DFT results

compound; space group; case; method; result
Ba2CdWO6; I4/m; -; LDA; lowest zone-center optical phonon frequency (negative if imaginary) 45.11 1/cm
indium gallium antimonide (InGa5Sb6); R3; +1% (0001) biaxial strain; PET-OMAD-S (machine-learned potential); lowest zone-center optical phonon frequency (negative if imaginary) 37.03 1/cm
Cs2LiTlCl6; Fm-3m; -; r2SCAN+D3(BJ)-ATM; "lowest zone-center optical phonon frequency (negative if imaginary) 51.79 1/cm; mean clamped-ion dielectric constant 3.227; direction-averaged n(0) 1.796; Δn (ne − no) 0.000"
cobalt monoboride; Cmcm; sheared by +3.38% between the [010] and [100] axes; r2SCAN; lowest zone-center optical phonon frequency (negative if imaginary) 192.8 1/cm
Ag2CdSiSe4; I-42m; +0.5% [001] uniaxial strain; SevenNet-l3i5+D3(BJ) (machine-learned potential); lowest zone-center optical phonon frequency (negative if imaginary) 19.83 1/cm
CdSnSTe; Pmm2; -; r2SCAN; lowest zone-center optical phonon frequency (negative if imaginary) -37.09 1/cm
La-Au-Ga compound LaAuGa6; P4/mmm; under 20 GPa pressure; PET-OMAD-S (machine-learned potential); lowest zone-center optical phonon frequency (negative if imaginary) 25.27 1/cm
ordered AlAs0.8Sb0.2; R3m; -; PBEsol; lowest zone-center optical phonon frequency (negative if imaginary) 42.60 1/cm